First-principles data

## LaRuGe2 in R-3m
HSE06 results
mean density of states in a window of roughly ±0.2 eV centred on E_F: 0.521 states/eV per atom
mean magnitude of the group velocity on the Fermi surface: 4.862 10⁵ m/s
c11: 200.1 GPa
c12: 133.1 GPa
c13: 74.35 GPa
c33: 140.7 GPa

## LaYCuZn in F-43m, on the lattice of LaYAgZn
HSE06 results
mean density of states in a window of roughly ±0.2 eV centred on E_F: 0.697 states/eV per atom
mean magnitude of the group velocity on the Fermi surface: 4.417 10⁵ m/s

## D019 MoCo3
r²SCAN+rVV10 results
mean density of states in a window of roughly ±0.2 eV centred on E_F: 0.641 states/eV per atom
spin polarisation in the vicinity of the Fermi level: 22.29 %
largest on-site spin moment: 0.788 μ_B

## SrFeRhP2 in I-4m2
LDA (VWN) results
mean density of states in a window of roughly ±0.2 eV centred on E_F: 0.421 states/eV per atom